First-principles data

| formula | symmetry | functional | G [GPa] | Young's modulus E [GPa] |
|---|---|---|---|---|
| Mn4RhSiB2 | I4/mcm | r²SCAN | 107 | 256 |